First-principles data

When hexagonal MoP(10-10) grown on orthorhombic AlTaO4(010) is calculated with r2SCAN+rVV10 (remark: this method failed a lab check: work of separation), the work of separation is 0.711 J/m^2.

When Ge/Si0.0625Ge0.9375 on Si0.5Ge0.5(110) is calculated with HSE06 + spin-orbit coupling, the conduction band discontinuity ΔE_c (positive if higher in the second layer) is 0.0215 eV, the valence band discontinuity ΔE_v (positive if higher in the first layer) is 0.0656 eV, the calculated band gap of the first layer is 0.548 eV and the calculated band gap of the second layer is 0.635 eV.

When Ibam Ba2ZnSb2(010) on P3221 SiO2(01-11) is calculated with r2SCAN+rVV10, the shortest nearest-neighbour distance across the interface is 2.37 Å.

When an orthorhombic ZnGeN2(010)/orthorhombic CdP2(100) heterostructure is calculated with r2SCAN+rVV10 with HSE06 band edges, the valence band discontinuity ΔE_v (positive if higher in the film) is -1.22 eV and the conduction band discontinuity ΔE_c (positive if higher in the film) is -0.0773 eV.

We ran r2SCAN with hybrid band edges on an a-Ca0.6Zr0.4O1.4/GaN stack (remark: a learned potential made the glass; this method failed a lab check: barrier for electrons) and found that its conduction-edge offset (barrier for electrons) is 1.89 eV.

We ran DFT (r2SCAN) on Rh2SiZn [Fm-3m] and found that its shear modulus is 72 GPa and its modulus of elasticity in tension is 197 GPa.

When hexagonal CdSe(11-20) grown on rhombohedral RbLuO2(10-14) is calculated with r2SCAN+rVV10, the work of separation is 0.573 J/m^2, the shortest nearest-neighbour distance across the interface is 2.20 Å and the interfacial dipole energy is 1.77 eV.

When the GaSb/Hg0.125Cd0.8125Mg0.0625Se heterojunction (substrate: GaSb(110)) is calculated with HSE06 + spin-orbit coupling (remark: this method failed a lab check: barrier for electrons), the conduction band discontinuity ΔE_c (positive if higher in the second layer) is -0.736 eV.

We ran r2SCAN+rVV10 on cubic Pb(100) grown on cubic RbI(100) and found that its shortest nearest-neighbour distance across the interface is 3.78 Å and its interfacial dipole energy is 0.472 eV.

We ran r2SCAN+rVV10 on monoclinic CuAl(11-2) grown on cubic HoNiSb(110) and found that its shortest nearest-neighbour distance across the interface is 2.39 Å and its interfacial dipole energy is 0.808 eV.

We ran r2SCAN+rVV10 with HSE06 band edges on an orthorhombic InVO4(011)/cubic PbTiO3(100) heterostructure and found that its valence band discontinuity ΔE_v (positive if higher in the film) is -1.92 eV and its conduction band discontinuity ΔE_c (positive if higher in the film) is 0.0212 eV.

We ran r2SCAN+rVV10 with HSE06 band edges on monoclinic B4C(010) covered by cubic Al(111), coincidence cell 2 (remark: this method failed a lab check: a barrier's change between two metals on one substrate) and found that its E_c − E_F at the interface is 1.98 eV and its E_F − E_v at the interface is 1.81 eV.

When tetragonal CuAl2(110) grown on orthorhombic RuGa2(010) is calculated with r2SCAN+rVV10 (remark: this method failed a lab check: work of separation), the work of separation is 3.25 J/m^2.

We ran HSE06 with spin-orbit coupling where it matters, at 300 K on Ga3O7P [R3m] and found that its conduction-band DOS effective mass from HSE06 is 0.36 m₀.

We ran DFT (r2SCAN) on Co2Ga7Mg3 [C2/c] and found that its atomic volume is 16.2 Å³ per atom.

When Fm-3m Pt(111) on C2/c Y2SiO5(11-1) is calculated with r2SCAN+rVV10 with HSE06 band edges (remark: this method failed a lab check: a barrier's change between two metals on one substrate), the E_c − E_F at the interface is 3.73 eV and the E_F − E_v at the interface is 2.83 eV.

We ran r2SCAN+rVV10 with HSE06 band edges on P-3m1 Ba5Ta4O15(0001) on P63/mmc MoSe2(0001) and found that its valence band discontinuity ΔE_v (positive if higher in the film) is -0.707 eV and its conduction band discontinuity ΔE_c (positive if higher in the film) is 2.24 eV.

When Pmmn Ag3Sn(100) on F-43m InSb(110) is calculated with r2SCAN+rVV10 (remark: this method failed a lab check: work of separation), the work of separation is 0.835 J/m^2.

When hexagonal CdSe(10-10) grown on monoclinic SrSiO3(10-1) is calculated with r2SCAN+rVV10, the work of separation is 0.520 J/m^2, the shortest nearest-neighbour distance across the interface is 2.18 Å and the interfacial dipole energy is 0.441 eV.

When P213 CoSi(110) on P63/mmc BN(0001) is calculated with r2SCAN+rVV10 with HSE06 band edges (remark: this method failed a lab check: a barrier's change between two metals on one substrate), the E_c − E_F at the interface is 3.44 eV and the E_F − E_v at the interface is 2.08 eV.

When cubic ZrN(100) grown on orthorhombic CaSO4(010) is calculated with r2SCAN+rVV10 (remark: this method failed a lab check: work of separation), the work of separation is 0.732 J/m^2.

We ran r2SCAN+rVV10 with HSE06 band edges on a tetragonal ZrO2(001)/cubic ZnSe(100) heterostructure and found that its valence band discontinuity ΔE_v (positive if higher in the film) is -3.86 eV and its conduction band discontinuity ΔE_c (positive if higher in the film) is -0.507 eV.

We ran r2SCAN with hybrid band edges on an a-Al0.7Ca0.3O1.35/GaN stack (remark: a learned potential made the glass; this method failed a lab check: barrier for electrons) and found that its conduction-edge offset (barrier for electrons) is 2.31 eV.

When CaFI on Mo0.25W0.75Te2 is calculated with HSE06 with r2SCAN's spin-orbit shift, the calculated band gap of the bottom layer is 1.22 eV and the calculated band gap of the top layer is 5.25 eV.

We ran HSE06 + spin-orbit coupling on the GaAs/GaP1−xSbx (x = 0.5) heterojunction (substrate: GaP0.5Sb0.5(001)) and found that its conduction band discontinuity ΔE_c (positive if higher in the second layer) is 0.481 eV, its valence band discontinuity ΔE_v (positive if higher in the first layer) is -0.167 eV, its calculated band gap of the first layer is 0.991 eV and its calculated band gap of the second layer is 1.30 eV.

We ran r2SCAN+rVV10 with HSE06 band edges on cubic Si(110) covered by tetragonal Pd4Se(100), coincidence cell 2 (remark: this method failed a lab check: a barrier's change between two metals on one substrate) and found that its E_c − E_F at the interface is 0.711 eV and its E_F − E_v at the interface is 0.405 eV.

When monolayer TiNBr stacked on monolayer Bi2Te2S is calculated with r2SCAN+rVV10 with HSE06 band edges (remark: unreliable, as it has next to no gap; this method failed a lab check: barrier for holes), the valence band discontinuity ΔE_v (positive if higher in the bottom layer) is 1.21 eV.

When a cubic CdF2(110)/TiO2(100) [P4_2/mnm] heterostructure is calculated with r2SCAN+rVV10 with HSE06 band edges, the valence band discontinuity ΔE_v (positive if higher in the film) is -3.12 eV and the conduction band discontinuity ΔE_c (positive if higher in the film) is -1.27 eV.

We ran r2SCAN+rVV10 with HSE06 band edges on Fm-3m NaBr(110) on I4/mmm La2O2Te(103) and found that its valence band discontinuity ΔE_v (positive if higher in the film) is -2.77 eV and its conduction band discontinuity ΔE_c (positive if higher in the film) is -0.0510 eV.

When orthorhombic NbB(010) grown on cubic LaZn(110) is calculated with r2SCAN+rVV10, the work of separation is 3.26 J/m^2, the shortest nearest-neighbour distance across the interface is 2.60 Å and the contact potential difference is 1.23 eV.

We ran r2SCAN+rVV10 on cubic Rh(111) grown on rhombohedral CsICl2(11-20) and found that its shortest nearest-neighbour distance across the interface is 2.27 Å and its interfacial dipole energy is -0.444 eV.

We ran r2SCAN+rVV10 with HSE06 band edges on a tetragonal InGaSb2(112) [zincblende (110)]/cubic Y2O3(110) heterostructure and found that its valence band discontinuity ΔE_v (positive if higher in the film) is 3.11 eV and its conduction band discontinuity ΔE_c (positive if higher in the film) is -2.46 eV.